PBEsol+DMFT predicts that Co₂Ni₃Pd₂ [Imm2, No. 44] has a calculated band gap Eg of 0.00 eV.
HISS+SOC gives a 2D form of ordered GaTe₀.₅S₀.₅ [P6₃mc, No. 186] (1 layer thick) a calculated band gap Eg of 1.73 eV.
HSE06+D3(BJ) predicts that AsClSe [P3m1, No. 156] has a calculated band gap Eg of 1.65 eV.
DFT-LDA predicts that A15 Mo₃Sn [Pm3̄n, No. 223] has a calculated band gap Eg of 0.00 eV.
HSE06 hybrid DFT predicts that the (110) surface of HfFeRhAl [F-43m] (10.8 Å film) has a calculated band gap Eg of 0.00 eV.
GGA-PBEsol gives the (110) surface of B₄FeHf [Cmmm, No. 65] (slab thickness = 11.1 Å) a calculated band gap Eg of 0.00 eV.
HSE06 hybrid DFT predicts that the (100) surface of EuCuGa3 [I4mm] (6.3 Å film) (remark: not the ground state) has a calculated band gap Eg of 0.00 eV.
HSEsol predicts that the (010) surface of InSb3Se6 [P21/m] (6.1 Å film) (remark: doubtful) has a calculated band gap Eg of 0.68 eV.